When Ag_Pt (site 2 of 3) in monoclinic Pt3Si (1 in 24) is calculated with r²SCAN, the ΔE_sub is 1.00 eV.